Task: estimate the Boltzmann equation in r2SCAN result for V2Mg3O8 (space group Cmce) (temperature: 600).
Answer: orientationally averaged κ_lat at 600 K from r2SCAN 4.7 W/(m·K), lowest principal lattice thermal conductivity at 600 K from the phonon Boltzmann equation with r2SCAN force constants 4.26 W/(m·K), lattice thermal conductivity anisotropy ratio κ_max/κ_min at 600 K (BTE, r2SCAN) 1.22, mean relative phonon linewidth at 600 K (BTE, r2SCAN) 3.4 % and relative coherence contribution to the lattice thermal conductivity at 600 K (BTE, r2SCAN) 18 %

Q: What does Boltzmann equation in r2SCAN give for polar orthorhombic ZrO2 (temperature: 600)?
A: The orientationally averaged κ_lat at 600 K from r2SCAN is 4.7 W/(m·K).

Task: estimate the Boltzmann equation in r2SCAN result for alpha-ThSiO4 (temperature: 600).
Answer: orientationally averaged κ_lat at 600 K from r2SCAN 7.5 W/(m·K), lowest principal lattice thermal conductivity at 600 K from the phonon Boltzmann equation with r2SCAN force constants 6.86 W/(m·K), lattice thermal conductivity anisotropy ratio κ_max/κ_min at 600 K (BTE, r2SCAN) 1.26, mean relative phonon linewidth at 600 K (BTE, r2SCAN) 2.0 % and relative coherence contribution to the lattice thermal conductivity at 600 K (BTE, r2SCAN) 6 %